DFT results

crystal & system & functional & bond angle C-H-B [degrees] \\
\hline
c-boron monoarsenide & complex formed by a H interstitial defect and a substitutional C impurity at the As site, charge 0, C3v symmetry, atom: the defect's H, with 1 C and 1 B as neighbours & r2SCAN & 180 \\